a free-standing (-111) film of 3 cation layers cut from monoclinic (P21/c) HfO2, bare / r2SCAN+rVV10 (remark: this method missed its lab check) / percentage change from bulk in the separation of cation layers 1 and 2 (labelled from the surface inwards, mean of upper and lower faces) 0.6 %
freestanding ZrO2 membrane with (011) faces and 8 cation layers, derived from the monoclinic P21/c polymorph, unpassivated / r2SCAN+rVV10 (remark: this method missed its lab check) / percentage change from bulk in the separation of cation layers 1 and 2 (labelled from the surface inwards, mean of upper and lower faces) -17.1 % / percentage change from bulk in the separation of cation layers 2 and 3 (labelled from the surface inwards, mean of upper and lower faces) 5.9 % / percentage change from bulk in the separation of cation layers 3 and 4 (labelled from the surface inwards, mean of upper and lower faces) -3.6 % / percentage change from bulk in the separation of cation layers 4 and 5 (labelled from the surface inwards, mean of upper and lower faces) 1.8 %
unsupported 6-cation-layer (100) slab cleaved from ferroelectric o-Hf0.5Zr0.5O2 (Pca21), polar axis c, Hf and Zr in alternate planes, with 1 × (3 O replaced by 2 N) on each face per 26 Å² cell / r2SCAN+rVV10 (remark: not checked against measurements) / cation layer 1–2 spacing change vs. bulk (layer 1 at the positive polar face) -6.1 % / cation layer 2–3 spacing change vs. bulk (layer 1 at the positive polar face) -1.2 % / cation layer 3–4 spacing change vs. bulk (layer 1 at the positive polar face) 0.1 % / cation layer 4–5 spacing change vs. bulk (layer 1 at the positive polar face) -1.1 % / cation layer 5–6 spacing change vs. bulk (layer 1 at the positive polar face) -5.8 %